formula	symmetry	functional	result
Ac2NpN2Te2	C2/m	r2SCAN+rVV10	Np spin moment magnitude (with SOC) 2.30 μB
Na$_{2}$PaPuTe$_{4}$	P2/m	r2SCAN+rVV10	Pa spin moment magnitude (with SOC) 1.25 μB; Pu spin moment magnitude (with SOC) 5.02 μB; net spin magnetic moment including spin–orbit interaction 6.77 μB per formula unit